Computed values

Task: estimate the r2SCAN meta-GGA result for the (100) face of ordered Cd$_{0.5}$Zn$_{0.5}$O (Pna2$_1$, orthorhombic) (thickness t = 5.9 Å).
Answer: E$_{vac}$ − E$_{CBM}$ 4.60 eV

Q: What does HSE06 hybrid DFT give for the (001) face of Bi$_2$SO$_6$ (C2/c, monoclinic) (thickness t = 11.7 Å)?
A: The E$_{vac}$ − E$_{CBM}$ is 2.18 eV.

Q: What does r2SCAN+D3(BJ)-ATM give for the (001) face of Lu$_2$TiO$_5$ (Cmcm, orthorhombic) (thickness t = 10.3 Å)?
A: The E$_{vac}$ − E$_{CBM}$ is 1.21 eV.

Q: What does r2SCAN meta-GGA give for the (010) surface of Sr2YSbO6 (P21/c) (5.9 Å film)?
A: The E$_{vac}$ − E$_{CBM}$ is 2.26 eV.

Q: What does DFT-LDA give for a sheet of RhBr3 (C2/m) (1 layer)?
A: The E$_{vac}$ − E$_{CBM}$ is 4.69 eV.

Q: What does DFT-LDA give for a 2D sheet of Ag$_2$HfCl$_6$ (P$\bar{3}$1m, trigonal) (1-layer)?
A: The E$_{vac}$ − E$_{CBM}$ is 4.70 eV.

Q: What does r2SCAN meta-GGA give for the (110) surface of zinc-blende InP (F-43m) (10.4 Å film)?
A: The E$_{vac}$ − E$_{CBM}$ is 4.01 eV.
Experiment gives it an electron affinity of 4.38 eV (single crystal, (110) face, photoelectric threshold minus gap).

Q: What does r2SCAN+SOC give for the (11$\bar{2}$0) face of ordered Ga$_{0.6}$Al$_{0.4}$P$_{0.4}$Sb$_{0.6}$ (R3m, rhombohedral) (thickness t = 8.3 Å)?
A: The E$_{vac}$ − E$_{CBM}$ is 4.05 eV.

Q: What does r2SCAN+D3(BJ)-ATM give for the (10$\bar{1}$0) face of CaLa$_2$ZrO$_6$ (R$\bar{3}$, rhombohedral) (thickness t = 5.2 Å)?
A: The E$_{vac}$ − E$_{CBM}$ is 1.59 eV.

Task: estimate the r2SCAN meta-GGA result for the (010) face of PbFe$_2$HfO$_6$ (Pmn2$_1$, orthorhombic) (thickness t = 11.1 Å) (remark: not the ground state).
Answer: E$_{vac}$ − E$_{CBM}$ 4.73 eV

Task: estimate the rMS-RPBEl result for the (100) face of ordered Ge$_{0.5}$Si$_{0.5}$C (Ama2, orthorhombic) (thickness t = 5.3 Å).
Answer: E$_{vac}$ − E$_{CBM}$ 4.42 eV

Q: What does TM give for the (100) surface of AgTeI (C2/m) (10.9 Å film)?
A: The E$_{vac}$ − E$_{CBM}$ is 4.93 eV.